First-principles data

When interstitial N (N$_{i}$) in cubic PtAl$_{2}$ (Fm-3m) (displacing one Pt atom from its lattice site) is calculated with r²SCAN, the N offset from the closest perfect-lattice Pt site is 0.94 angstrom.